Simulation summary

| Compound | Space group | System | Functional | Remark | Transverse ordinary magnetoresistance Δρ/ρ0 (three-axis mean, B × mean free path = 100 T·nm) [%] | Transverse ordinary magnetoresistance Δρ/ρ0 (three-axis mean, B × mean free path = 1000 T·nm) [%] | Longitudinal orbital MR (three-axis average, field × mean free path = 100 T nm) [%] | Longitudinal orbital MR (three-axis average, field × mean free path = 1000 T nm) [%] |
|---|---|---|---|---|---|---|---|---|
| LiBi | P4/mmm | r2SCAN structure | r²SCAN + SOC + Boltzmann transport with a constant mean free path | not checked against measurements | 0.78 | 29 | 0.14 | 5.0 |
| Heusler MgNi2In | Fm-3m, cubic | structure optimized with r2SCAN | PBEsol + Boltzmann transport with a constant mean free path | not checked against measurements | 1.3 | 25 | 0.14 | 4.4 |
| Cu7Cd4As | Pnnm, orthorhombic | relaxed using the r2SCAN functional, c the shortest axis and b the longest | HSE06 + Boltzmann transport with a constant mean free path | not checked against measurements | 5.6 | 120 | 2.6 | 36 |
| YZnGa | P63/mmc, hexagonal | structure optimized with r2SCAN | PBEsol + Boltzmann transport with a constant mean free path | not checked against measurements | 2.1 | 56 | 0.67 | 12 |